Calculated properties

| Crystal | Symmetry | System | Method | Result |
|---|---|---|---|---|
| Bi6GeSe10 | R-3m | electrons | HSE06+SOC | max. power factor/τ (Seebeck magnitude ≥ 100 μV/K, T = 300 K) 1.5 ×10¹⁰ W/(m K² s); max. power factor/τ (Seebeck magnitude ≥ 100 μV/K, T = 600 K) 4.3 ×10¹⁰ W/(m K² s) |
| orthorhombic SrIrCuAl₅ | Imm2 | - | r²SCAN | Ir quadrupolar coupling magnitude 121 MHz; highest-frequency Ir NQR line 62.1 MHz |
| monoclinic Hf(HPO₄)₂·H₂O | P2₁/c | H-site vacancy, atomic position 4e: 0.33, 0.77, 0.33 | r2SCAN+rVV10 with HSE06 band edges | (0/−) charge transition level above the VBM 2.34 eV; (0/−) charge transition level below the CBM 5.34 eV |
| monoclinic Cu₂AuGa₂ | C2/m | 197Au Mössbauer spectrum | r²SCAN | quadrupole splitting (QS) at the Au site 0.94 mm/s; Au-site V_zz 7.83 ×10²¹ V/m²; η_Q(Au) 0.92 |